{"formula": "Si(111) slab with a single H atom adsorbed on every top-layer atom", "case": "band of the N-C stretch of CH2 bonded to C and N (mixed with the N-C stretch of CH3 bonded to N; skeletal bend at Hf bonded to three N and Si; 3 modes per cell) at the reacting site after the step Si-H* + Hf(NEtMe)4 → Si-Hf(NEtMe)3* + HNEtMe, slab model with a cell area of 1.2 nm²", "xc": "DFT (PBEsol)", "remark": "not checked against measurements; the product may have lower forms; rough, from few k-points", "infrared band strength per cell, summed over the two in-plane axes [km/mol]": 86}
{"formula": "amorphous InGaZnO4", "case": "reaction Ga-O + HF → Ga-F + H-O of one molecule with one Ga-O bond, at one 1.89 Å bond picked for a low product, with the attacked Ga bonded to 5 O, and the leaving O to 2 Ga and 1 Zn at angles of 96° and 149° to the bond", "xc": "r2SCAN+rVV10", "remark": "a learned potential made the glass; other bonds change too; the molecule falls apart with no barrier; the attacked bond doesn't fully break", "ZPE correction to the reaction energy (from the gas-phase molecule and pristine glass) [eV]": 0.10}
{"formula": "β-Si3N4 (0001) surface without adsorbates", "case": "Cl atom (in ClH2Si; bonded to Si, and to Si of the surface) of reacted SiH2Cl2 (split into ClH2Si (on N and Si) and Cl (on Si)), surface concentration Γ = 0.67 nm⁻²", "xc": "PBEsol ΔSCF on r2SCAN+rVV10 geometries", "remark": "not checked against measurements; the surface is metastable, as it has a lower form; other products may be lower", "E_B(Cl 2p3/2) − E_B(Cl 2p3/2, Cl bonded to Si in SiH2Cl2 gas) [eV]": 0.02}
{"formula": "α-cristobalite SiO2(101) with 4.9 Si-CH3 per nm²", "case": "C atom (in C4F6; bonded to 2 F and C, and to C of the surface) of reacted hexafluorobutadiene (turned into C5H3F6 (with CH3 from the slab, on Si)), coverage 0.61 per nm²", "xc": "HSE06 ΔSCF on r2SCAN+rVV10 geometries", "remark": "not checked against measurements; other products may be lower", "C 1s BE shift (reference: C attached to C and 2 F in C4F6 vapor) [eV]": -1.31}
{"formula": "monoclinic HfO2", "sg": "P21/c", "case": "Al on Hf's site, charge +1, spin 1, about C1 symmetry, nucleus: O with 3 Hf at 2.05 to 2.15 Å, 4.65 Å from the atom with the most spin", "xc": "hybrid DFT (HSE06)", "remark": "a lower, rearranged state exists; the sign means little, as η is near 1", "¹⁷O quadrupolar coupling constant C_Q [MHz]": -0.79, "EFG asymmetry parameter η": 0.92}
{"formula": "MoI adsorbate on Mo(111)", "xc": "r2SCAN+rVV10//rev-vdW-DF2", "remark": "the same calculation in rev-vdW-DF2 missed its lab check", "energy of formation from Mo(s), HI(g) and H2(g) [eV]": -2.58}
{"formula": "C on Si's site near the interface of SiO2 on 4H-SiC(1-100)", "case": "2.8 Å into the 4H-SiC from interface 1, at a site bonded to 4 C", "xc": "HISS", "remark": "one site in one model; one charge is only metastable; the same calculation in HSE06 missed its lab check", "ε(0/-1) − E_VBM, 4H-SiC [eV]": 3.83}
{"formula": "ruthenium", "sg": "P6_3/mmc", "case": "interstitial hydrogen at a coherent (10-12) twin boundary", "xc": "DFT (r2SCAN)", "Bader charge on H at the most stable fault site [e]": -0.23, "d_min(H–X) at the minimum-energy site in the fault, X = any neighbouring atom [Å]": 1.912, "QTAIM charge of H at a site remote from the fault [e]": -0.23, "distance between H and its closest neighboring atom, far from the fault [Å]": 1.926, "ΔV_rel at a site remote from the fault plane [Å3]": 2.1}
{"formula": "epsilon-Cu3Sn", "sg": "Pmmn", "case": "with the a axis shorter than b", "xc": "r2SCAN+SOC", "remark": "not checked against measurements", "ρλ along the a axis at constant λ [×10⁻¹⁶ Ω m²]": 9.52, "ρ₀λ product along b (constant mean free path approximation) [×10⁻¹⁶ Ω m²]": 9.54, "ρ₀λ product along c (constant mean free path approximation) [×10⁻¹⁶ Ω m²]": 10.3, "directionally averaged resistivity–mean free path product, constant-λ approximation [×10⁻¹⁶ Ω m²]": 9.79}
{"formula": "gas-phase reaction SbH2(SH) → SbH + H2S", "xc": "PBE0-D3(BJ)", "modulus of the imaginary harmonic frequency of the transition structure [cm-1]": 334, "Sb···H separation in the TS structure for the bond undergoing scission [Å]": 2.139, "Sb···S separation in the TS structure for the bond undergoing scission [Å]": 2.671, "S-H distance of the forming bond at the TS [Å]": 1.445}
{"formula": "bare Ru(0001) versus amorphous SiO2 with 4.1 OH per nm²", "case": "initial uptake of MoCl5 after the inhibitor aniline (100 Pa; a full layer wherever it stays), precursor at 10 Pa", "xc": "transition-state theory on rev-vdW-DF2//r2SCAN+rVV10 (no better than guessing on published processes)", "remark": "this method missed its lab check on sticking probabilities; first steps on ideal surfaces, not a film's selectivity; one patch of a glass that a learned potential made; the slab has a lower form; this approach missed its lab check on selectivity; uptake on Ru(0001) may be too high; uptake on SiO2 may be too low", "log10 uptake rate on Ru(0001) minus log10 uptake rate on SiO2 at 250 °C": 2.0, "log10 uptake rate on Ru(0001) minus log10 uptake rate on SiO2 at 400 °C": 2.5, "log10 uptake rate on Ru(0001) minus log10 uptake rate on SiO2 at 550 °C": 2.8}
{"formula": "the gas-phase dissociative electron attachment e⁻ + Me2S → SMe⁻ + CH3", "case": "parent molecule: dimethyl sulfide", "xc": "CCSD(T)//ωB97X-D3(BJ)", "remark": "not checked against measurements", "thermodynamic threshold energy at 0 K [eV]": 1.27}
{"formula": "germanium", "case": "boron at a substitutional site (BGe), at the measured lattice, charge -1, Td symmetry, local vibrational mode: the only one, 3-fold degenerate", "xc": "DFT (r2SCAN)", "harmonic vibrational frequency [cm-1]": 533, "harmonic vibrational frequency (64-site supercell, single k-point) [cm-1]": 548, "harmonic wavenumber ν̃ after ¹¹B → ¹⁰B isotope substitution of the defect boron atom [cm-1]": 557}
{"formula": "amorphous Ta2O5 with 4.7 OH per nm²", "case": "reaction O-H* + Hf(NMe2)4 → O-Hf(NMe2)3* + HNMe2 (Hf(NMe2)4 = tetrakis(dimethylamido)hafnium) at a full inhibitor layer of (dimethylamino)trimethylsilane (bound by SiMe3(NMe2) + H* → SiC3H9* + C2H7N; 3.9 per nm²), 1.27 nm² cell", "xc": "r2SCAN+rVV10", "remark": "not checked against measurements; from a constrained structure, not a true saddle; one patch of a glass that a learned potential made; the slab has a lower form", "ΔE‡ relative to the separated reactants [eV]": 4.56, "reaction barrier from the adsorbed state [eV]": 5.25}
{"formula": "cubic zinc-blende Al0.67Sc0.33N with 16.7% of the cations substituted by Gd", "case": "fully relaxed Al24Sc16Gd8N48 supercell, one special quasi-random structure", "xc": "DFT (r2SCAN)", "remark": "the same calculation in HSE06 missed its lab check; 4f levels left out", "theoretical E_gap (counting any defect levels) [eV]": 2.75}